When In4GaAs3N2 (C2/m, No. 12) is calculated with PET-MAD-S 1.6 (machine-learned potential), the formation energy is 0.14 eV/atom.
We ran PBE0 on MgCu2SiSTe3 (Cm, No. 8) and found that its volume is 25.4 Å³/atom.
We ran PET-OMAD-S (machine-learned potential) on PdPtGe (P6_3mc, No. 186) and found that its shear modulus (Hill average) is 51.56 GPa, its Young's modulus (Hill average) is 140.2 GPa, its elastic constant C11 is 273.6 GPa, its elastic constant C12 is 176.9 GPa, its elastic constant C13 is 130.9 GPa and its elastic constant C33 is 164.1 GPa.
We ran AM05 on Zr_{Pt}[0] (next to 4 Pt, 7 Zn and 1 Zr) in ZrPt6Zn5 (C2/m, No. 12) (36 atoms per supercell, pure elements as reference) (remark: doubtful: it includes the strain energy of another functional's geometry) and found that its formation energy is 0.86 eV.
When Au_{Si} in hexagonal tungsten silicide (1 out of 18) is calculated with vdW-DF3-opt1, the calculated gap between filled and empty levels is 0.000 eV.
When Hg_{Ga} in InGa2AlSb4 (P-42m, No. 111) (1 out of 8) is calculated with DFT-LDA (remark: doubtful: it includes the strain energy of another functional's geometry), the substitution energy is 0.64 eV.
When Ar_{i}[0] in RbCl2 (I4/mmm, No. 139) (rubidium-rich, 30 atoms/cell) is calculated with MACE-MPA-0 (machine-learned potential), the formation energy is 0.40 eV.
When a (010)-oriented surface of CaMg2Rh (Pnma, No. 62) (3.9-Å-thick slab) is calculated with HISS, the calculated band gap is 0.00 eV.
We ran hybrid DFT (HSE06) on a (001)-oriented surface of CaRhP (P2_13, No. 198) (12.3-Å-thick slab) and found that its density of states within about 0.2 eV of the Fermi level is 0.364 states/eV per atom.
When a (100)-oriented surface of Mg3Pt7 (C2/m, No. 12) (6.9-Å-thick slab) is calculated with hybrid DFT (HSE06), the density of states within about 0.2 eV of the Fermi level is 0.537 states/eV per atom.
We ran r2SCAN+D3(BJ) on V_{Si}[0] in Pd8Si2S (P-1, No. 2) (33 atoms per supercell, pure elements as reference) (remark: doubtful: it includes the strain energy of another functional's geometry) and found that its formation energy is 3.06 eV.
We ran mTASK on a (11-20)-oriented surface of MgCd3S3Se (P3m1, No. 156) (10.4-Å-thick slab) and found that its calculated band gap is 3.49 eV.